Calculated properties

formula & system & method & remark & Fermi level position above the Al₀.₂₅Ga₀.₇₅N VBM where the stable charge state changes between +3 and +2 [eV] \\
\hline
an N vacancy near the interface of Si3N4 on the polar faces of Al0.25Ga0.75N & 2.3 Å into the amorphous Si3N4 from interface 2, the N face, (000-1), of Al0.25Ga0.75N against Si3N4, at a site bonded to 3 Si & r2SCAN & one site in one model; one charge is only metastable; the glass itself may hold the carrier; the defect moves or rebonds away from this site; includes a wider rearrangement of the stack; a lower state of another sort isn't counted; not converged with the cell's size; the same calculation in HSE06 missed its lab check & 3.64 \\